First-principles data

1. Ca2AsBr (space group #15): HSE06 calculated band gap 2.09 eV
2. C12H24Cl2CuN4O18Sr2 (space group #2): HSE06 calculated band gap 3.66 eV
3. Rb2Li2US4 (space group C2/m): r2SCAN+rVV10 calculated band gap 0.99 eV
4. TiCrAs (space group #62): r2SCAN calculated band gap 0.00 eV
5. K2ScIO6 (space group #166): r2SCAN calculated band gap 2.71 eV
6. CrVO4-type InPO4: GW (G0W0 from r2SCAN) calculated band gap 5.64 eV [measured: band gap 3.8 eV]
7. AcHS (space group #194): HSE06 calculated band gap 3.40 eV
8. CsTlOsCl6 (space group #5): HSE06 calculated band gap 1.42 eV